Calculated properties

## Si40C44H60 model of a-SiC:H at 42 at% H, reaction Si-H + H2S → Si-SH + H2 of one molecule with one Si-H bond, at one 1.49 Å bond picked as typical, with the attacked Si bonded to 2 H and 2 C, and the leaving H to 1 Si, in the product
r2SCAN+rVV10 results
remark: the glass is a bond-switching model
distance from the molecule-derived S to the attacked Si site: 2.14 Å